DFT results

- amorphous InGaZnO4, In atom (neighbours O at 2.11, 2.12, 2.20 and 2.24 Å; H at 1.78 Å; nearest metal Zn at 3.01 Å; 1.78 Å from the defect) at an O vacancy holding one H (charge -1; as H on metal; the missing O was bonded to 2 In and 1 Zn; nearest metals In at 2.0 Å, In at 2.1 Å, Zn at 2.4 Å, Ga at 2.8 Å and Ga at 2.9 Å): r²SCAN ΔSCF (remark: not checked against measurements; a learned potential made the glass; metals trap two of the electrons, and in HSE06 such forms are almost never as stable as charge +1; without the cell's charged background, about 0.2 eV higher per unit of positive charge) core-level In 3d binding-energy shift (relative to its element's mean in the defect-free film) 0.16 eV